Co2PtNiAl2 in P4mm by BEEF-vdW → net magnetic moment 0.24 μB/atom